Computed values

Crystal & Symmetry & Method & Result & measured \\
\hline
SbTe & No. 164 & optB86b-vdW & net magnetic moment μ 0.00 Bohr magnetons per atom & - \\
Na$_2$CrO$_4$ & No. 63 & r2SCAN & formation enthalpy -2.06 eV atom⁻¹ & formation enthalpy = -317.6 kcal/mol (298 K) \\